Computed values

Task: estimate the r2SCAN+rVV10 result for the band of the O-H stretch of hydrogen-bonded OH bonded to two Hf (the higher in wavenumber of 2 such; one mode per cell) at the reacting site after the step O-H* + MoO2Cl2 → O-MoO2Cl* + HCl on hydroxylated monoclinic HfO2(-111), with 2.3 terminal OH and 2.3 bridging OH per nm² (1.3 nm² cell) (remark: not checked against measurements; the product may have lower forms).
Answer: infrared intensity per cell for polarization perpendicular to the surface 24 km/mol

Task: estimate the PBEsol result for the band of the bend of SiH bonded to Ge and two Si (2 modes per cell) at the reacting site after the step H* + H* → H2(g) (at two bonded surface atoms (Si-H and Ge-H)) on H-covered Si(110) (1.3 nm² cell) (remark: not checked against measurements; the product may have lower forms; rough, from few k-points).
Answer: per-cell infrared absorption intensity summed over x and y in the surface plane 520 km/mol

Task: estimate the PBEsol result for the band of the O-H stretch of OH bonded to two Al (the lower in wavenumber of 2 such; one mode per cell) at the reacting site after the step O-H* + O-HfCl3* → (O)2HfCl2* + HCl (earlier: HfCl4 binds at O-H and loses Cl as HCl) on hydroxylated α-Al2O3(0001) with a bridging OH density of 15.3 nm⁻² (lateral cell size 1.4 nm²) (remark: not checked against measurements; the product may have lower forms; rough, from few k-points).
Answer: per-cell infrared absorption intensity summed over x and y in the surface plane 22 km/mol

Task: estimate the PBEsol result for the band of the bend of CH bonded to two C (the 4th highest in wavenumber of 6 such; 2 modes per cell) at the reacting site after the step O-H* + SiPh(OMe)3 → O-SiPh(OMe)2* + MeOH on amorphous SiO2 with a surface OH density of 4.1 nm⁻² (lateral cell size 1.5 nm²) (remark: not checked against measurements; one small patch, and a learned potential made the glass; the product may have lower forms).
Answer: infrared intensity per cell for polarization perpendicular to the surface 1.7 km/mol

Q: What does r2SCAN+rVV10 give for the band of the N-H stretch of hydrogen-bonded NH bonded to three Ga (6 modes per cell) on GaN(10-10), with one F on each top Ga and one H on each top N (lateral cell size 1.0 nm²) (remark: not checked against measurements)?
A: The infrared intensity per cell for polarization perpendicular to the surface is 110 km/mol.

Q: What does rev-vdW-DF2 give for the band of the antisymmetric N-H stretch of NH2 bonded to Si (2 modes per cell) at the reacting site after the step N-H* + Hf(NMe2)4 → N-Hf(NMe2)3* + HNMe2 on β-Si3N4(0001) with NH2 and NH coverages of 6.0 and 6.0 nm⁻² (lateral cell size 1.5 nm²) (remark: not checked against measurements; the product may have lower forms)?
A: The infrared intensity per cell for polarization perpendicular to the surface is 1.0 km/mol.

Q: What does r2SCAN+rVV10 give for the band of the Mo-Cl stretch of Cl bonded to Mo (mixed with the motion of the slab's own bonds; one mode per cell) at the reacting site after the step MoO2Cl2 → MoO2Cl* + Cl* on bare AlN(10-10) (0.9 nm² cell) (remark: not checked against measurements; the product may have lower forms; less sure, as it couples to atoms that were held)?
A: The infrared intensity per cell for polarization perpendicular to the surface is 15 km/mol.

Task: estimate the PBEsol result for the band of the Si-H stretch of SiH bonded to three Ge (one mode per cell) at the reacting site before the step Si-H* + SiMe3(NMe2) → Si-SiMe3* + HNMe2 on Si0.5Ge0.5(100)-(2×1), with one H on each dimer atom (1.2 nm² cell) (remark: not checked against measurements; one random arrangement of the alloy).
Answer: infrared intensity per cell for polarization perpendicular to the surface 14 km/mol

Task: estimate the r2SCAN+rVV10 result for the band of the symmetric Si-C stretch of CH3 bonded to Si (one mode per cell) at the reacting site after the step Si-H* + SiMe3(NMe2) → Si-SiMe3* + HNMe2 on 4H-SiC(0001), with one H on each top Si atom (1.0 nm² cell) (remark: not checked against measurements; the product may have lower forms).
Answer: infrared intensity per cell for polarization perpendicular to the surface 2.4 km/mol

Q: What does r2SCAN+rVV10 give for the band of the Zn-F stretch of F bonded to two Zn (mixed with the antisymmetric Zn-F stretch of F bonded to two Zn; antisymmetric Zn-F stretch of F bonded to three Zn; one mode per cell) on fluorinated wurtzite ZnO(10-10), with 11.9 F per nm² (1.3 nm² cell) (remark: not checked against measurements)?
A: The infrared intensity per cell for polarization perpendicular to the surface is 0.0 km/mol.

Task: estimate the r2SCAN+rVV10 result for the band of the antisymmetric deformation of CH3 bonded to Si (mixed with the antisymmetric deformation of CH3 bonded to Ru and Si; 2 modes per cell) at the reacting site before the step Cl* + SiMe3* → SiMe3Cl (earlier: SiMe3Cl dissociates at its bond to Cl) on bare Ru(0001) (1.0 nm² cell) (remark: not checked against measurements).
Answer: infrared intensity per cell for polarization perpendicular to the surface 0.1 km/mol

Task: estimate the PBEsol result for the band of the symmetric Si-C stretch of CH3 bonded to Si (one mode per cell) at the reacting site after the step O-H* + SiMe3(NMe2) → O-SiMe3* + HNMe2 on hydroxylated MgO(111), with 13.1 bridging OH per nm² (lateral cell size 0.9 nm²) (remark: not checked against measurements; the product may have lower forms).
Answer: infrared intensity per cell for polarization perpendicular to the surface 1.7 km/mol

Q: What does rev-vdW-DF2 give for the band of the wag of CH2 bonded to C and N (mixed with the umbrella of CH3 bonded to C; 3 modes per cell) at the reacting site after the step Ge-H* + Hf(NEtMe)4 → Ge-Hf(NEtMe)3* + HNEtMe on Ge(100)-(2×1), with one H on each dimer atom (1.3 nm² cell) (remark: not checked against measurements; the product may have lower forms)?
A: The infrared intensity per cell for polarization perpendicular to the surface is 11 km/mol.